Computed values

Crystal & Space group & Case & Method & Remark & Highest optical phonon frequency at Γ [cm^-1] \\
\hline
Sr$_{3}$In$_{2}$O$_{5}$Se & P4/mmm, tetragonal & - & HSE & without LO-TO splitting & 707 \\
In$_{3}$GaP$_{3}$Sb & Pm, monoclinic & - & PET-MAD-S 1.6 (machine-learned potential) & without LO-TO splitting & 322 \\
Rb$_{3}$AgI$_{4}$ & Cmmm, orthorhombic & - & r²SCAN & without LO-TO splitting & 122 \\
TaTiC & P31m, trigonal & - & SevenNet-0 (machine-learned potential) & without LO-TO splitting & 571 \\
In3Ga & Pm-3m & - & DFT-LDA & without LO-TO splitting & 126 \\
RhPtAl$_{2}$ & Cmmm, orthorhombic & - & HSEsol & without LO-TO splitting & 352 \\
Hf$_{3}$SnO$_{8}$ & I-42m, tetragonal & +1.2% biaxial strain in the (001) plane & r²SCAN & without LO-TO splitting & 709 \\
Ga$_{4}$PAsSb$_{2}$ & Pmm2, orthorhombic & - & GGA-PBEsol & without LO-TO splitting & 323 \\
VB2 & R-3m & -0.8% uniaxial strain along [0001] & SevenNet-0 (machine-learned potential) & without LO-TO splitting & 983 \\
TiCu$_{2}$Ge & P4/mmm, tetragonal & - & HSEsol & without LO-TO splitting & 329 \\
TiTeH$_{2}$ & R-3m, rhombohedral & on the lattice of HfTeH2 & r2SCAN+rVV10 & without LO-TO splitting & 1263 \\
SrFe$_{2}$S$_{4}$ & I4/m, tetragonal & on the lattice of BaFe2S4 & r²SCAN & without LO-TO splitting & 401 \\
K$_{2}$GaF$_{5}$ & P4/mmm, tetragonal & - & HSE & without LO-TO splitting & 522 \\
FeNi$_{2}$Se$_{4}$ & C2/m, monoclinic & - & SevenNet-0 (machine-learned potential) & without LO-TO splitting & 202 \\
In$_{2}$PSb & Cm, monoclinic & - & r²SCAN & without LO-TO splitting & 311 \\
PdAl$_{2}$ & Fm-3m, cubic & +2.4% biaxial strain in the (001) plane & PET-MAD-S 1.6 (machine-learned potential) & without LO-TO splitting & 294 \\